LaSH in P-6m2 (at 9 GPa) was studied in GW (G0W0@HSE06), where its computed lowest direct band-gap energy E_dir equals 3.757 eV.